[HSE06] CdI2, sheet: ionization potential = 7.04 eV
[r²SCAN+rVV10] La₉Co₂Sn₃ (#164): density of states within about 0.4 eV of the Fermi level = 0.808 states/eV per atom